First-principles data

When KSrBiO3 (P-3, No. 147) is calculated with DD-r2SCANH with spin-orbit coupling, the computed band gap is 5.3 eV.